{"formula": "AgCuZnGeTe₄", "sg": "#82", "case": "+0.75% biaxial strain in the (001) plane", "xc": "r²SCAN+SOC", "DOS near EF (about ±0.2 eV) [states/eV per atom]": 0.067}
{"formula": "MgLa2Al", "sg": "Fm-3m", "case": "on the lattice of MgY2Al", "xc": "r2SCAN", "DOS near EF (about ±0.2 eV) [states/eV per atom]": 0.665, "average Fermi velocity [10⁵ m/s]": 3.416}
{"formula": "TiAu4Al3", "sg": "P4/mmm", "xc": "N12", "DOS near EF (about ±0.2 eV) [states/eV per atom]": 0.341}
{"formula": "ZrIn6", "sg": "Fm-3m", "xc": "HSE06", "DOS near EF (about ±0.2 eV) [states/eV per atom]": 0.442}